Calculated properties

* SrLaMn2O6 [R32, No. 155]: r2SCAN calculated energy band gap 0.00 eV
* LiPbH3 [Pm-3m, No. 221]: r2SCAN theoretical density 6.67 g/cm3, energy above the convex hull of competing phases 354 meV per atom, E_coh 2.11 eV/atom
* Zr2W3B14 [P-6m2, No. 187]: r2SCAN heat of formation -0.46 eV/atom
* Tl2GeS3 [P-1, No. 2]: r2SCAN heat of formation -0.48 eV/atom
* Mn2ScO4F [R-3m, No. 166]: r2SCAN+U calculated energy band gap 0.86 eV
* CoCl2 [P-3m1, No. 164]: r2SCAN+rVV10 heat of formation -1.07 eV/atom [measured: CoCl2 (hexagonal, R-3m): formation enthalpy -312.5 kJ/mol (298 K)]
* double perovskite Ba2LuNbO6: an optimally tuned hybrid (PBE-based) tuned short-range exact-exchange mixing parameter 23.7 %, spread of the Wannier function used for tuning 1.48 Å²
* LaPd2Ga [Cmcm, No. 63]: PBE bulk modulus B_0 90 GPa
* K2RuSbO6 [R-3, No. 148]: HSE06 calculated direct band gap 2.18 eV, theoretical density 4.40 g/cm3
* MgC2 [C2/c]: r2SCAN calculated energy band gap 3.76 eV
* In2Se3 [Cc]: r2SCAN calculated direct band gap 1.07 eV [measured: In2Se3 (phase not stated): smallest direct gap 1.42 eV (direct)]
* MnF3 [C2/c, No. 15], element: Mn: PBEsol+U+V average Hubbard interaction ⟨U⟩ by the linear-response (LR) method 6.66 eV, metal–ligand Hubbard ⟨V⟩ (LR) 1.36 eV, d-orbital contribution to the valence band maximum from PBEsol+U+V 36 %
* Ca4Pd3Pt3Be2 [R-3m, No. 166]: r2SCAN volume 17.4 Å3/atom
* BaMg(SO4)2 [C2/m]: PBE magnetic moment 0.00 μB/atom
* Na2PdS2 [Cmc2_1, No. 36]: rev-vdW-DF2 calculated energy band gap 0.93 eV
* ScFe2Sn2 [Pbcm, No. 57]: PBE maximum on-site magnetic moment 2.25 μB, saturation magnetization 0.00 T, lowest energy among non-FM spin configurations, referenced to FM -79 meV per magnetic atom
* KH3PO4F [P1, No. 1]: r2SCAN+rVV10 magnetic moment 0.00 μB/atom
* Cs2K3Cd5P5 [Amm2, No. 38]: r2SCAN theoretical density 4.02 g/cm3, energy above the convex hull of competing phases 31 meV per atom, E_coh 2.19 eV/atom
* MnNi2Pt [P4/mmm]: r2SCAN maximum on-site magnetic moment 3.73 μB, saturation magnetization 1.26 T, magnitude of the spin polarisation P at the Fermi energy 16 %, lowest energy among non-FM spin configurations, referenced to FM 95.6 meV per magnetic atom
* MgHgI2 [P-3m1, No. 164]: r2SCAN+rVV10 heat of formation -0.83 eV/atom
* LiBeAs [P4/nmm, No. 129]: diffusion Monte Carlo on cohesion (with LDA's fixed nodes) DMC atomization energy per atom 3.17 eV/atom
* MnSb2O6 [P-31m, No. 162]: r2SCAN+rVV10 theoretical density 6.07 g/cm3, energy above the convex hull of competing phases 46 meV per atom, E_coh 4.62 eV/atom
* Y12Os2Cu2Ag3 [Immm, No. 71]: r2SCAN theoretical density 6.41 g/cm3, energy above the convex hull of competing phases 79 meV per atom, E_coh 4.49 eV/atom, density of states at the Fermi energy 0.97 per eV per atom
* NHCl4 [P2_1/m, No. 11]: r2SCAN+D4 magnetic moment 0.00 μB/atom